DFT results

compound; symmetry; case; theory; remark; result
an isolated pair of neutral Fe and Nb atoms; -; lowest electronic state found, relative to the separate atoms; scalar-relativistic MP2; not checked against measurements; "two-body interaction energy at 0.7 Å separation 524.7 eV; two-body interaction energy at 0.8 Å separation 286.5 eV; two-body interaction energy at 0.9 Å separation 160.3 eV; two-body interaction energy at 1 Å separation 90.19 eV"
Cu; Fm-3m; Ag-N pair (Ag on Cu's site and interstitial N), 108-site supercell, 4.03 Å apart, sharing 1 host neighbour, N beside 6 Cu; r²SCAN; not checked against measurements; binding energy (positive for attraction) 0.009 eV